Relaxed structures from a DFT study of these cases:
- N on O's site with added H near the interface of amorphous HfO2 on amorphous InGa3Zn2O8
- N on O's site near the interface of amorphous HfO2 on amorphous InGa3Zn2O8

They can include metastable forms and reference structures, such as a clean host or a free molecule. Learned potentials proposed many of the starting structures, and made any amorphous part.

A periodic cell (Ga30HHf40In10NO159Zn20), relaxed in r2SCAN:
261
Lattice="11 0 0 0 11 0 0 0 25.96" pbc="T T T"
O 6.296 8.374 -0.002
Ga 0.87 4.83 0.187
O 0.625 1.31 0.363
Ga 1.818 9.338 0.539
O 4.285 10.968 0.649
O 4.518 5.723 0.72
O 0.549 8.026 0.795
O 10.271 5.813 0.938
O 3.455 8.438 0.901
Zn 4.771 1.868 0.979
In 9.732 2.423 1.076
O 7.692 9.951 1.316
Zn 7.28 0.841 1.706
O 1.832 5.494 1.671
O 7.178 5.844 1.7
Zn 7.084 7.954 1.779
In 9.785 9.806 1.81
O 1.035 10.345 1.918
Ga 1.397 1.275 2.115
O 6.229 2.594 2.124
Zn 5.721 4.548 2.088
Ga 4.506 9.751 2.081
O 3.154 2.003 2.159
Ga 0.503 6.759 2.256
O 9.042 7.769 2.307
O 0.592 3.022 2.355
In 3.465 6.752 2.449
O 9.34 0.847 2.456
O 8.897 3.702 2.543
Ga 8.89 5.587 2.518
Zn 2.628 3.817 2.678
O 5.238 8.055 2.844
O 5.762 0.035 2.973
O 1.698 7.84 3.15
O 4.234 4.877 3.352
O 10.581 5.783 3.547
O 3.336 10.136 3.457
Zn 7.566 2.826 3.623
Zn 4.035 0.976 3.692
Ga 1.493 9.649 3.717
Ga 0.159 4.053 3.86
O 1.169 0.741 4.046
O 10.312 9.625 3.961
O 8.161 6.039 4.271
In 10.079 0.771 4.493
O 1.888 4.257 4.541
In 9.077 7.926 4.467
Ga 6.75 10.627 4.451
Ga 5.471 7.851 4.695
O 7.118 8.862 4.66
O 3.479 6.886 4.839
O 8.01 0.969 4.91
O 10.243 2.936 4.998
O 6.573 3.563 5.044
Ga 3.455 5.039 5.13
O 3.652 1.95 5.24
Ga 7.218 5.167 5.546
O 1.63 9.327 5.581
O 5.892 6.411 5.721
O 5.873 0.208 5.956
In 1.885 1.224 6.018
Zn 5.045 2.881 6.11
Ga 2.777 8.028 6.08
O 4.585 8.678 6.306
O 9.772 7.872 6.418
O 10.814 0.308 6.539
Zn 0.024 9.305 6.681
Ga 7.451 1.091 6.76
Ga 10.419 3.375 6.766
O 4.032 4.499 6.802
Ga 4.751 10.357 7.098
O 7.974 5.13 7.25
O 10.567 5.129 7.212
O 1.015 2.616 7.344
O 3.055 0.025 7.391
Zn 5.675 7.24 7.409
O 6.255 2.297 7.506
O 9.062 2.288 7.512
Ga 9.133 6.583 7.572
O 2.078 7.424 7.67
O 8.329 10.702 7.727
Zn 0.977 5.886 8.145
Ga 9.903 0.635 8.188
O 7.445 7.618 8.184
O 0.446 9.806 8.639
O 5.784 10.317 8.602
In 7.611 3.549 8.69
Ga 4.205 4.652 8.704
Ga 7.486 9.384 8.836
O 4.554 6.669 8.868
Ga 2.225 10.357 8.899
Zn 1.768 2.637 9.044
O 10.296 6.909 9.114
Zn 5.494 1.494 9.155
O 3.746 2.875 9.173
O 5.966 4.608 9.445
Ga 2.874 7.395 9.417
O 2.38 5.451 9.543
O 3.466 9.179 9.571
H 10.14 3.645 9.654
O 7.285 1.839 9.829
O 1.982 0.786 9.991
O 9.947 0.978 10.016
O 9.337 4.069 9.999
Ga 10.773 8.691 9.986
O 8.978 9.214 10.103
In 6.355 6.571 10.153
O 6.471 8.783 10.474
Ga 9.692 5.889 10.563
O 1.37 7.799 10.594
Ga 4.92 9.863 10.621
O 4.879 0.685 10.761
O 1.079 3.168 10.788
Ga 8.302 0.992 11.013
Zn 0.492 0.459 11.127
In 3.373 1.991 11.199
Ga 1.85 4.855 11.312
N 8.158 6.569 11.277
O 0.015 5.321 11.708
Ga 7.995 8.694 11.666
O 3.462 3.997 11.817
O 5.069 6.638 11.845
O 0.111 9.6 11.812
In 10.287 3.103 12.222
O 7.811 10.642 12.208
O 4.545 9.361 12.346
O 8.429 2.088 12.518
Ga 4.764 5.013 12.526
Ga 1.171 8.082 12.478
Zn 7.83 5.369 12.756
O 2.075 6.315 12.827
O 2.906 0.981 12.942
O 0.057 1.225 12.858
O 6.334 4.276 13.138
Zn 5.681 8.044 13.155
O 10.627 7.494 13.448
O 7.596 8.152 13.378
Zn 10.296 10.394 13.404
O 0.972 3.608 13.616
Zn 3.522 10.231 13.604
O 9.384 4.525 13.666
Hf 0.247 5.574 13.866
Hf 7.488 0.897 14.015
O 2.161 8.65 14.018
Hf 1.623 1.803 14.207
O 4.222 5.243 14.36
Zn 9.033 7.644 14.585
O 5.804 2.053 14.732
Hf 3.184 6.952 14.688
O 8.887 10.695 14.751
O 4.938 7.95 14.955
O 0.468 10.71 14.996
Hf 5.602 4.017 15.118
O 6.101 10.626 15.246
O 8.633 2.208 15.279
O 1.652 5.741 15.352
O 3.158 2.558 15.484
O 3.211 10.704 15.469
O 10.084 5.963 15.62
O 7.227 5.088 15.657
Hf 9.063 4.17 15.834
O 0.623 1.943 15.967
Hf 9.961 0.825 16.126
Hf 4.657 0.965 16.109
O 7.985 7.935 16.149
Hf 1.569 9.474 16.143
Hf 6.176 8.887 16.397
O 2.726 7.721 16.587
O 10.991 8.12 16.707
O 10.957 4.074 16.981
O 5.368 3.982 17.114
Hf 0.681 6.213 17.074
Hf 1.903 2.997 17.186
O 10.093 10.381 17.529
O 5.984 1.221 17.619
O 5.49 7.207 17.561
O 8.436 4.274 17.718
Hf 6.813 5.631 17.841
Hf 9.128 8.499 17.77
O 4.905 9.751 17.84
O 3.514 1.843 17.887
O 9.539 1.825 17.898
O 7.468 9.685 17.927
O 2.113 10.151 17.876
O 2.176 4.859 18.005
Hf 3.695 8.091 18.426
O 1.077 1.881 18.679
O 8.232 6.842 18.684
Hf 5.285 2.828 18.837
Hf 10.102 3.635 18.884
O 10.75 5.752 18.876
O 1.665 7.526 18.975
Hf 6.42 10.947 19.23
Hf 10.07 0.425 19.284
Hf 2.672 0.512 19.33
O 6.09 4.755 19.472
O 10.143 8.422 19.555
O 3.85 6.461 19.674
O 6.934 2.082 19.809
Hf 1.796 5.642 19.923
O 4.639 0.931 19.993
O 3.271 9.425 20.073
O 8.365 10.803 20.13
O 8.869 4.51 20.236
O 0.78 10.784 20.18
O 4.168 3.436 20.436
O 0.723 3.944 20.35
Hf 9.472 6.481 20.441
O 9.857 2.091 20.478
Hf 0.971 8.771 20.514
O 6.145 9.732 20.924
O 2.376 1.59 21.162
Hf 4.751 5.315 21.192
Hf 7.643 3.253 21.285
O 0.42 6.786 21.257
O 8.068 7.672 21.315
Hf 0.576 2.307 21.522
O 2.671 5.59 21.747
Hf 8.11 9.613 21.814
Hf 4.375 9.034 21.859
O 10.273 9.473 21.926
Hf 4.218 2.004 22.015
O 6.652 4.886 21.998
O 5.307 7.171 22.014
O 2.29 8.432 22.139
O 6.238 2.129 22.496
O 9.153 5.694 22.451
O 4.237 10.95 22.515
O 8.707 2.805 22.948
O 4.251 3.966 22.905
Hf 7.251 6.66 22.942
O 0.483 3.473 23.128
Hf 1.637 6.752 23.077
O 0.431 0.929 23.219
O 7.212 8.692 23.491
O 8.675 10.751 23.49
Hf 10.668 10.147 23.739
Hf 9.656 4.376 23.879
O 0.317 8.189 23.948
O 3.177 1.702 24.019
O 4.284 8.906 24.006
Hf 7.109 2.186 24.399
O 3.108 6.35 24.4
O 0.321 5.778 24.509
O 5.803 5.949 24.459
Hf 3.926 10.844 24.55
O 6.07 0.296 24.677
Hf 1.271 2.166 24.657
O 8.489 6.535 24.717
Hf 4.146 4.468 24.796
O 1.921 10.273 24.936
O 8.037 3.905 25.075
Hf 7.499 9.951 25.149
O 5.427 2.986 25.396
Hf 10.193 7.344 25.389
Hf 4.644 7.441 25.35
O 10.679 3.48 25.518
O 2.334 3.806 25.473
O 9.606 9.4 25.506
Zn 7.2 5.463 25.804
O 8.211 1.251 25.871

A periodic cell (Ga30HHf40In10NO159Zn20), relaxed in r2SCAN:
261
Lattice="11 0 0 0 11 0 0 0 25.96" pbc="T T T"
Ga 0.854 4.836 0.186
O 0.609 1.308 0.364
Ga 1.808 9.329 0.542
O 4.297 10.965 0.65
O 4.51 5.725 0.705
O 0.573 7.989 0.776
O 10.254 5.811 0.943
O 3.452 8.439 0.898
Zn 4.76 1.87 0.984
In 9.715 2.418 1.078
O 7.669 9.956 1.323
Zn 7.26 0.839 1.722
O 1.819 5.486 1.671
O 7.169 5.84 1.707
Zn 7.079 7.95 1.778
In 9.759 9.817 1.828
O 1 10.333 1.913
Ga 1.372 1.267 2.124
O 6.222 2.575 2.129
Zn 5.738 4.531 2.126
Ga 4.501 9.748 2.085
O 3.134 1.991 2.155
Ga 0.487 6.747 2.26
O 9.039 7.774 2.307
O 0.566 3.008 2.369
In 3.451 6.746 2.435
O 9.316 0.852 2.476
O 8.871 3.69 2.538
Ga 8.88 5.569 2.529
Zn 2.605 3.809 2.661
O 5.231 8.047 2.828
O 5.744 0.025 3.007
O 1.677 7.833 3.153
O 4.221 4.867 3.329
O 3.307 10.13 3.436
O 10.571 5.763 3.549
Zn 7.579 2.792 3.642
Zn 4.011 0.965 3.69
Ga 1.468 9.643 3.714
Ga 0.148 4.035 3.887
O 10.292 9.624 3.976
O 1.149 0.728 4.054
O 8.158 6.024 4.282
In 10.064 0.763 4.524
O 1.886 4.244 4.525
In 9.06 7.919 4.471
Ga 6.73 10.623 4.49
Ga 5.464 7.832 4.674
O 7.104 8.853 4.659
O 3.48 6.875 4.814
O 7.995 0.959 4.943
O 10.203 2.925 5.011
O 6.535 3.571 5
Ga 3.454 5.023 5.107
O 3.652 1.904 5.261
Ga 7.214 5.141 5.561
O 1.62 9.328 5.578
O 5.897 6.402 5.709
O 5.883 0.182 6.02
In 1.883 1.179 6.037
Zn 5.056 2.852 6.105
Ga 2.764 8.016 6.052
O 4.569 8.675 6.273
O 9.752 7.865 6.421
O 10.806 0.289 6.58
Zn 0.017 9.287 6.688
Ga 7.451 1.079 6.812
Ga 10.388 3.346 6.793
O 4.031 4.476 6.764
O 10.585 5.127 7.116
Ga 4.748 10.324 7.137
O 1.023 2.631 7.298
O 7.989 5.073 7.256
Zn 5.679 7.287 7.363
O 3.053 10.984 7.419
O 9.059 2.227 7.539
O 6.275 2.32 7.511
Ga 9.167 6.516 7.533
O 2.057 7.399 7.633
O 8.314 10.653 7.766
Zn 0.978 5.831 8.115
Ga 9.877 0.586 8.246
O 7.455 7.554 8.197
O 5.777 10.131 8.632
Ga 4.197 4.638 8.653
O 0.423 9.757 8.652
In 7.708 3.514 8.8
O 4.556 6.648 8.788
Ga 7.509 9.32 8.863
Ga 2.213 10.326 8.928
Zn 1.703 2.644 9.012
Zn 5.369 1.647 9.147
O 3.702 2.876 9.128
O 10.281 6.831 9.104
O 5.945 4.55 9.421
Ga 2.873 7.362 9.365
O 2.393 5.436 9.498
O 3.44 9.13 9.601
O 1.862 0.775 9.946
O 7.156 1.811 9.851
In 6.379 6.498 10.014
Ga 10.782 8.597 9.968
O 9.794 0.863 10.094
O 9.341 3.935 10.102
O 8.993 9.112 10.164
Ga 9.697 5.689 10.483
O 6.518 8.681 10.51
Ga 4.974 9.832 10.548
O 4.674 0.626 10.6
O 1.37 7.75 10.572
O 1.258 3.13 10.824
Zn 0.406 0.379 11.096
Ga 8.123 1.017 11.093
In 3.264 2.001 11.178
N 8.133 6.377 11.245
Ga 1.916 4.878 11.296
O 4.894 6.639 11.631
Ga 8.078 8.264 11.571
O 0.081 5.306 11.672
O 3.537 4.026 11.769
O 0.122 9.561 11.832
In 10.338 3.095 11.967
H 4.766 7.556 12.012
O 4.594 9.225 12.31
O 7.216 10.936 12.339
O 8.493 2.146 12.523
Ga 1.178 8.04 12.451
Ga 4.741 5.07 12.564
Zn 7.907 5.092 12.674
O 0.088 1.243 12.813
O 2.152 6.327 12.802
O 2.958 0.978 12.958
O 6.285 4.275 13.124
O 7.845 8.399 13.337
O 10.66 7.435 13.401
Zn 10.33 10.379 13.416
Zn 6.13 9.264 13.518
Zn 3.453 10.192 13.502
O 1.066 3.615 13.563
O 9.463 4.495 13.66
Hf 0.316 5.534 13.836
Hf 7.487 1.056 14.021
O 2.17 8.672 13.981
Hf 1.606 1.81 14.161
O 4.259 5.325 14.374
Zn 9.117 7.64 14.599
Hf 3.27 7.062 14.696
O 8.911 10.807 14.686
O 5.808 2.099 14.79
O 5.026 8.065 14.897
O 0.49 10.732 14.992
Hf 5.598 4.063 15.154
O 6.111 10.586 15.166
O 8.678 2.293 15.322
O 1.706 5.81 15.336
O 3.25 10.674 15.44
O 3.18 2.559 15.479
O 10.126 5.999 15.596
O 7.229 5.109 15.663
Hf 9.087 4.226 15.818
O 0.641 1.973 15.94
Hf 9.975 0.865 16.112
Hf 4.611 0.998 16.094
O 8.009 7.976 16.126
Hf 1.589 9.511 16.152
Hf 6.179 8.856 16.472
O 2.784 7.785 16.585
O 0.02 8.142 16.7
O 10.974 4.101 16.962
Hf 0.703 6.223 17.049
O 5.363 3.999 17.137
Hf 1.913 3.02 17.166
O 5.501 7.182 17.545
O 10.095 10.402 17.51
O 5.957 1.195 17.604
O 8.457 4.292 17.715
Hf 9.156 8.516 17.76
O 9.551 1.838 17.905
O 3.515 1.854 17.875
Hf 6.839 5.612 17.871
O 4.928 9.72 17.914
O 7.488 9.694 17.942
O 2.113 10.214 17.867
O 2.187 4.88 17.996
Hf 3.699 8.085 18.458
O 1.089 1.929 18.669
O 8.241 6.86 18.675
Hf 5.281 2.819 18.845
Hf 10.121 3.645 18.878
O 10.762 5.769 18.867
O 1.677 7.545 18.971
Hf 6.41 10.943 19.24
Hf 10.052 0.428 19.283
Hf 2.658 0.547 19.337
O 6.114 4.733 19.497
O 10.152 8.445 19.549
O 3.862 6.455 19.677
O 6.933 2.074 19.797
Hf 1.792 5.651 19.919
O 4.627 0.941 19.995
O 3.245 9.434 20.084
O 8.357 10.81 20.142
O 8.878 4.516 20.228
O 0.773 10.804 20.168
O 4.165 3.442 20.438
O 0.72 3.961 20.358
Hf 9.48 6.49 20.436
O 9.857 2.1 20.474
Hf 0.977 8.791 20.521
O 6.139 9.741 20.94
O 2.362 1.612 21.171
Hf 4.746 5.314 21.215
O 0.423 6.803 21.248
Hf 7.637 3.265 21.272
O 8.071 7.681 21.308
Hf 0.56 2.324 21.536
O 2.665 5.603 21.745
Hf 8.113 9.618 21.822
Hf 4.365 9.043 21.871
O 10.278 9.49 21.927
Hf 4.207 2.014 22.027
O 6.652 4.89 22.01
O 5.306 7.179 22.015
O 2.283 8.442 22.155
O 9.159 5.703 22.438
O 6.23 2.137 22.485
O 4.218 10.96 22.517
O 8.695 2.826 22.942
O 4.242 3.976 22.911
Hf 7.257 6.664 22.941
O 0.47 3.487 23.139
Hf 1.626 6.757 23.083
O 0.426 0.937 23.224
O 7.233 8.689 23.501
O 8.677 10.757 23.497
Hf 10.667 10.154 23.749
Hf 9.636 4.395 23.893
O 0.295 8.19 23.945
O 3.167 1.708 24.027
O 4.287 8.916 24.006
Hf 7.1 2.185 24.394
O 3.104 6.359 24.393
O 0.313 5.784 24.514
O 5.804 5.953 24.456
Hf 3.917 10.851 24.556
O 6.062 0.297 24.661
Hf 1.258 2.175 24.665
O 8.497 6.489 24.71
Hf 4.138 4.474 24.812
O 1.914 10.27 24.941
O 8.027 3.89 25.091
Hf 7.494 9.965 25.158
Hf 4.646 7.444 25.348
O 5.416 2.984 25.394
Hf 10.181 7.349 25.398
O 10.666 3.482 25.522
O 2.324 3.813 25.478
O 9.601 9.4 25.522
Zn 7.184 5.452 25.811
O 8.197 1.236 25.867
O 6.304 8.37 25.952

A periodic cell (Ga30HHf40In10NO159Zn20, charge +5, net moment 1 μB), relaxed in r2SCAN:
261
Lattice="11 0 0 0 11 0 0 0 25.96" pbc="T T T"
Ga 0.9 4.935 0.177
O 0.613 1.375 0.422
Ga 1.861 9.367 0.553
O 4.424 10.945 0.643
O 4.563 5.752 0.75
O 0.617 8.04 0.834
Zn 4.86 1.852 0.912
O 3.494 8.466 0.933
In 9.725 2.454 1.041
O 10.291 5.862 0.962
O 7.732 9.96 1.351
O 1.847 5.603 1.676
O 7.244 5.867 1.697
Zn 7.323 0.845 1.762
Zn 7.146 7.961 1.76
In 9.82 9.844 1.857
O 3.198 1.957 2.044
Zn 5.752 4.564 1.992
O 1.04 10.351 1.956
Ga 1.419 1.299 2.136
Ga 4.593 9.772 2.101
O 6.219 2.616 2.167
Zn 2.691 3.834 2.172
Ga 0.498 6.831 2.319
O 9.137 7.835 2.34
In 3.503 6.797 2.428
O 9.399 0.874 2.474
O 0.786 3.112 2.498
Ga 8.946 5.541 2.505
O 8.92 3.669 2.558
O 5.319 8.082 2.851
O 5.833 0.07 3.015
O 4.142 4.729 3.231
O 1.713 7.872 3.272
O 3.42 10.227 3.465
Zn 4.157 1.111 3.598
Zn 7.527 2.886 3.643
O 10.592 5.788 3.577
Ga 1.621 9.719 3.71
O 1.17 0.746 4.048
Ga 0.282 4.116 3.969
O 8.142 6.035 4.237
O 10.226 9.672 4.193
In 10.059 0.847 4.494
In 8.987 7.936 4.462
Ga 6.725 10.631 4.53
O 3.661 6.825 4.703
Ga 5.491 7.815 4.716
O 7.09 8.877 4.807
O 7.977 1 4.95
O 10.263 2.977 5.047
Ga 3.539 4.921 4.971
O 3.682 2.168 5.099
O 1.726 4.604 5.065
O 6.633 3.554 5.192
Ga 7.267 5.202 5.57
O 1.703 9.383 5.592
O 5.964 6.432 5.84
In 1.985 1.288 5.9
Ga 2.727 7.918 5.865
O 5.819 0.21 6.047
Zn 5.058 2.869 6.185
O 4.505 8.635 6.301
Zn 10.9 9.366 6.288
O 9.748 7.804 6.439
O 10.812 0.371 6.563
Ga 7.413 1.15 6.75
Ga 10.41 3.208 6.847
O 3.873 4.493 6.802
Zn 1.69 5.022 7.029
Ga 4.658 10.294 7.113
O 1.166 2.683 7.238
O 8.179 5.158 7.211
O 1.969 7.03 7.281
O 3.022 0.131 7.354
Ga 9.662 6.272 7.36
O 10.8 4.889 7.523
Zn 5.439 7.196 7.468
O 6.235 2.267 7.634
O 9.021 2.251 7.648
O 8.236 10.685 7.672
Ga 9.88 0.447 8.197
In 7.575 3.687 8.61
O 7.145 7.574 8.586
O 0.147 9.781 8.617
Ga 1.972 10.294 8.638
Ga 4.057 4.568 8.715
Ga 7.38 9.396 8.661
O 5.653 10.113 8.702
O 4.346 6.648 8.935
Zn 1.737 2.356 8.972
Ga 2.527 7.196 9.063
H 8.694 7.293 9.147
O 3.689 2.754 9.214
O 3.189 9.038 9.165
Zn 5.393 1.634 9.315
O 5.821 4.602 9.268
O 2.281 5.221 9.276
O 9.663 7.014 9.276
O 1.897 0.578 9.927
O 9.808 0.845 10.027
In 6.146 6.474 10.146
Ga 10.615 8.746 10.096
O 8.672 9.299 10.128
O 7.127 2.279 10.152
O 1.182 7.651 10.382
Ga 4.464 9.77 10.38
O 8.102 5.016 10.511
O 0.991 2.885 10.723
O 4.703 0.544 10.758
Ga 1.718 4.586 10.921
Ga 9.627 5.905 10.854
Ga 8.261 1.117 10.985
Zn 0.438 0.401 11.104
O 5.913 8.674 11.052
In 3.201 1.906 11.261
O 0.093 5.204 11.61
Ga 7.571 9.237 11.605
Zn 7.311 3.679 11.724
O 3.306 4.001 11.677
O 0.112 9.419 11.869
O 5.245 6.297 11.957
O 3.43 9.108 11.993
Ga 1.706 8.235 12.198
O 7.379 10.935 12.157
N 9.312 7.25 12.3
In 10.435 2.959 12.414
O 8.459 2.225 12.463
O 8.067 7.714 12.591
Ga 4.553 4.8 12.677
Zn 5.035 8.025 12.74
O 0.048 1.026 12.833
O 2.09 6.514 12.933
O 2.78 1.027 13.028
O 5.979 3.662 13.021
O 10.028 7.176 13.383
O 1.174 3.54 13.526
Zn 10.316 10.337 13.511
Zn 3.216 10.229 13.637
O 9.601 4.414 13.724
Hf 0.477 5.383 13.859
Hf 7.118 0.965 14.095
O 1.944 8.682 14.218
Hf 1.491 1.617 14.474
O 4.352 5.246 14.49
O 8.699 10.778 14.548
O 4.912 8.089 14.639
Hf 3.153 6.978 14.789
Zn 8.62 6.649 14.929
O 5.415 1.971 14.955
Hf 5.801 3.971 15.149
O 6.042 10.581 15.155
O 0.321 10.87 15.207
O 10.642 2.295 15.31
O 8.043 2.217 15.38
O 7.418 5.134 15.431
O 1.756 5.643 15.394
O 2.91 10.94 15.443
O 10.274 5.801 15.629
O 2.554 2.659 15.751
Hf 9.337 3.891 15.787
Hf 9.598 0.811 16.085
O 8.016 8.011 16.061
Hf 6.157 8.824 16.322
Hf 1.411 9.488 16.271
Hf 4.618 0.701 16.364
O 2.645 7.735 16.619
O 10.942 8.083 16.763
O 0.148 3.995 17.114
O 5.525 3.998 17.111
Hf 0.753 6.218 17.119
O 5.486 7.211 17.422
O 4.718 9.801 17.404
Hf 1.996 3.144 17.537
O 10.079 10.4 17.512
O 8.533 4.367 17.592
O 6.071 1.179 17.705
O 9.495 1.894 17.849
Hf 6.876 5.635 17.849
Hf 9.093 8.54 17.803
O 7.365 9.681 17.915
O 3.612 1.846 17.986
O 2.158 10.09 17.959
O 2.333 5.063 18.066
Hf 3.666 8.153 18.441
O 1.068 1.665 18.573
O 8.23 6.891 18.68
Hf 5.399 2.85 18.873
Hf 10.068 3.684 18.901
O 10.786 5.793 18.889
O 1.698 7.61 19.058
Hf 10.274 0.517 19.211
Hf 6.645 0.08 19.375
Hf 2.791 0.463 19.423
O 6.147 4.816 19.465
O 10.135 8.445 19.574
O 3.917 6.561 19.709
O 7.075 2.162 19.842
Hf 1.841 5.726 19.989
O 3.565 9.511 20.022
O 4.789 0.989 20.061
O 8.556 10.845 20.132
O 0.881 3.895 20.181
O 8.854 4.574 20.196
O 0.878 10.785 20.254
O 4.251 3.486 20.432
O 9.965 2.154 20.459
Hf 9.491 6.515 20.456
Hf 0.896 8.795 20.602
O 6.292 9.83 20.996
O 2.446 1.647 21.132
Hf 4.801 5.375 21.201
O 0.432 6.787 21.316
O 8.13 7.715 21.345
Hf 7.713 3.329 21.369
Hf 0.652 2.372 21.558
O 2.729 5.637 21.779
Hf 4.483 9.08 21.872
Hf 8.226 9.662 21.861
Hf 4.293 2.054 22.031
O 6.681 4.936 22.017
O 5.385 7.222 22.048
O 10.361 9.47 22.001
O 2.375 8.468 22.073
O 9.171 5.666 22.424
O 6.306 2.189 22.511
O 4.274 10.997 22.527
O 4.295 4.009 22.906
O 8.789 2.844 22.993
Hf 7.308 6.705 22.96
O 0.576 3.545 23.147
Hf 1.722 6.826 23.113
O 0.509 0.995 23.245
O 7.324 8.731 23.524
O 8.768 10.812 23.527
Hf 10.758 10.213 23.806
Hf 9.709 4.445 23.924
O 0.444 8.266 24.019
O 4.315 8.942 24.023
O 3.24 1.772 24.059
Hf 7.179 2.205 24.417
O 3.166 6.368 24.431
O 0.375 5.844 24.514
O 5.857 5.972 24.488
Hf 3.986 10.888 24.558
O 6.13 0.338 24.653
Hf 1.331 2.216 24.705
O 8.591 6.508 24.7
Hf 4.206 4.497 24.793
O 1.96 10.374 24.994
O 8.137 3.895 25.156
Hf 7.559 10.002 25.177
O 5.509 3.036 25.407
Hf 10.251 7.407 25.413
Hf 4.704 7.482 25.363
O 10.759 3.538 25.547
O 9.672 9.443 25.542
O 2.41 3.846 25.612
Zn 7.275 5.482 25.798
O 8.234 1.243 25.914
O 6.366 8.395 25.949
